Calculated properties

## TiF$_{3}$(ads) on TiN(100) with N/Ti termination
RPBE//rev-vdW-DF2 results
remark: the same calculation in rev-vdW-DF2 missed its lab check
binding energy to the surface (negative if bound): -1.50 eV
formation energy w.r.t. Ti(s) + HF(g) + H$_{2}$(g): -4.87 eV

## octafluorocyclobutane adsorbed on amorphous HfO2 with 6.7 OH per nm², intact molecule, surface coverage 0.84 nm^-2
rev-vdW-DF2//r²SCAN+rVV10 results
remark: not checked against measurements; one small patch, and a learned potential made the glass
ΔE$_{ads}$ (negative means binding): -0.44 eV

## atomic H adsorbed on bare diamond(100), with symmetric dimers (2×1), coverage 0.99 per nm²
RPBE-D3//r²SCAN+rVV10 results
remark: the same calculation in r2SCAN+rVV10 missed its lab check
ΔE$_{ads}$ (negative means binding): -3.92 eV
adsorption energy using one-half the total energy of free H$_{2}$ as the zero: -1.63 eV

## adsorbed H$_{2}$O species on the N-terminated (10$\bar{1}$1) facet of ε-phase TaN
RPBE//rev-vdW-DF2 results
remark: the same calculation in rev-vdW-DF2 missed its lab check
binding energy to the surface (negative if bound): -0.82 eV

## Ru(CO)$_{4}$ on H-precovered Ru(0001) (3.9 H/nm²), surface cell area 1.02 nm²
RPBE//rev-vdW-DF2 results
remark: the same calculation in rev-vdW-DF2 missed its lab check on clean surfaces; a ligand is bound by another atom than usual; an adsorbed state may be short-lived; the search may have missed a lower arrangement of the layer
binding energy to the surface (negative if bound): -1.95 eV

## MoO$_{2}$I(ads) on hex. MoSi$_{2}$(10$\bar{1}$1) (Si-term.)
RPBE//rev-vdW-DF2 results
remark: the same calculation in rev-vdW-DF2 missed its lab check
binding energy to the surface (negative if bound): -3.32 eV
energy of formation from Mo(s), HI(g), H$_{2}$O(g) and H$_{2}$(g): -2.05 eV

## MoOCl$_{4}$ on clean α-MoO$_{3}$(010), intact molecule, surface coverage 0.77 nm^-2
ωB97M-V//r²SCAN+rVV10 results
remark: not checked against measurements
ΔE$_{ads}$ (negative means binding): -0.74 eV

## SiMe3Cl adsorbed on bare α-quartz SiO2(0001), closed by siloxane bridges, intact molecule, surface coverage 0.70 nm^-2
r²SCAN+rVV10 results
remark: not checked against measurements
ΔE$_{ads}$ (negative means binding): -0.34 eV

## Pt(MeCp)Me3 adsorbed on bare CoSi2(111), ending in a Si-Co-Si trilayer, intact molecule, surface coverage 0.91 nm^-2
vdW-DF2 results
remark: not checked against measurements
ΔE$_{ads}$ (negative means binding): -0.54 eV

## CH3CHCH2 adsorbed on Al/Rh-terminated RhAl(110)
optB88-vdW//rev-vdW-DF2 results
remark: the same calculation in rev-vdW-DF2 missed its lab check
binding energy to the surface (negative if bound): -0.98 eV
formation energy referenced to gas-phase CH$_{4}$ and H$_{2}$: 1.82 eV

## Zn(N(CH3)2)(C2H5) adsorbed on W(110)
RPBE//rev-vdW-DF2 results
remark: the same calculation in rev-vdW-DF2 missed its lab check; some starts fell apart, so it may be short-lived
binding energy to the surface (negative if bound): -1.41 eV
energy of formation from Zn(s), CH$_{4}$(g), NH$_{3}$(g) and H$_{2}$(g): 3.36 eV

## SiCl4 adsorbed on Si-terminated PtSi(011) (axes b < a < c)
optB88-vdW//rev-vdW-DF2 results
remark: the same calculation in rev-vdW-DF2 missed its lab check
binding energy to the surface (negative if bound): -0.51 eV
E$_{form}$ (ref. HCl(g), SiH$_{4}$(g), H$_{2}$(g)): -3.77 eV